compound & system & functional & remark & harmonic frequency [1/cm] \\
\hline
amorphous SiO2 with 4.1 OH/nm² & gain peak (mostly the O-H stretch of hydrogen-bonded OH bonded to Si; the higher in wavenumber of 2 such) in the infrared difference spectrum (after less before, reacting groups only, field normal to the surface, 20 cm-1 line width) of the step O-H* + O-Hf(OH)3* → (O)2Hf(OH)2* + H2O (earlier: HfCl4 binds at O-H and loses Cl as HCl, then H2O replaces the grafted group's Cl with OH, releasing HCl (three times)), computational cell 1.5 nm² in area & r2SCAN+rVV10 & such values missed their lab check in r2SCAN+rVV10; one small patch, and a learned potential made the glass; the product may have lower forms & 3422 \\